r²SCAN run on CuInSn in F-43m, No. 216 finished: a-axis length = 6.348 Å, ρ = 7.712 g/cm³, average nearest-neighbor distance = 2.749 Å
MACE-MPA-0+D3(BJ) (machine-learned potential) run on ScYAl2N4 in P2/m, No. 10 finished: bulk modulus K = 222 GPa
SCAN+rVV10 run on titanium(IV) sulfide in P4_2/mnm, No. 136 finished: DOS near EF (about ±0.2 eV) = 0.076 states/eV per atom
SOGGA11 run on Sc2InAuO6 in P-1, No. 2 finished: ⟨ε∞⟩ = 5.607, mean long-wavelength refractive index = 2.368
SevenNet-0+D3(BJ) (machine-learned potential) run on RbCsS in P4/nmm, No. 129 finished: Voigt–Reuss–Hill shear modulus = 5.42 GPa, Young's modulus (Voigt–Reuss–Hill average) = 14.57 GPa, stiffness matrix element C11 = 19.57 GPa, stiffness matrix element C12 = 13.75 GPa, stiffness matrix element C13 = 9.81 GPa, stiffness matrix element C33 = 36.90 GPa
PET-MAD-S 1.6 (machine-learned potential) run on La2Al2S in C2/m, No. 12 finished: atomic volume = 25.9 Å3/atom
r2SCAN+D3(BJ) run on TePBr in P3m1, No. 156 (remark: without LO-TO splitting) finished: maximum zone-center phonon frequency (no LO-TO splitting) = 340 cm⁻¹
r²SCAN run on In5AlNP5 in Cm finished: atomic volume = 22.9 Å3/atom
GGA-PBEsol run on BaIn2 in Imma, -1.5% biaxial strain in the (001) plane finished: DOS near EF (about ±0.2 eV) = 0.267 states/eV per atom, strain energy Es = 2.844 meV atom⁻¹, average in-plane stress (tensile positive) = -0.995 GPa
GGA-PBEsol run on Sc5Y3N8 in P4mm, No. 99 finished: Voigt–Reuss–Hill shear modulus = 137.4 GPa, Young's modulus (Voigt–Reuss–Hill average) = 330.0 GPa, stiffness matrix element C11 = 375.1 GPa, stiffness matrix element C12 = 94.61 GPa, stiffness matrix element C13 = 97.71 GPa, stiffness matrix element C33 = 327.5 GPa
HSEsol run on Ba2AuCu in R3m, No. 160, uniaxial strain ∥ [1-100]: +1.2% finished: theoretical VBM–CBM gap = 0.00 eV
AM05 run on AgTlInAlF6 in F-43m, No. 216 finished: highest Γ-point phonon frequency of the simulation cell = 541.8 cm⁻¹
HSE run on RuNiGaAl in Pmmm, No. 47 finished: polycrystalline transverse sound velocity = 3.678 km/s, elastic Debye temperature θD = 523.8 K
PET-OMAD-S (machine-learned potential) run on In4N3P in Cm finished: bulk modulus K = 104 GPa
GFN1-xTB (tight binding) run on Si7C in Pmm2, No. 25, uniaxial [010] strain of +2.4%, laterally clamped finished: strain energy Es = 6.265 meV atom⁻¹, uniaxial tensile stress (negative in compression) = 4.332 GPa
GGA-PBEsol run on Ag2CdSnTe3Se in Cm, No. 8 (remark: without LO-TO splitting) finished: maximum zone-center phonon frequency (no LO-TO splitting) = 200 cm⁻¹